At the PBE level, monoclinic Lu2AlGaO6 (Cm) (remark: doubtful: it includes the strain energy of another functional's geometry) shows an enthalpy of mixing ΔH_mix from the Cm end members AlGa3O6 and Lu3AlO6 of 6.090 meV per atom.

According to PBEsol, monoclinic LuAlGa2O6 (Cm) (remark: doubtful: the cell and its end members may not have kept one structure) has an enthalpy of mixing ΔH_mix from the Cm end members AlGa3O6 and Lu3AlO6 of 48.03 meV per atom.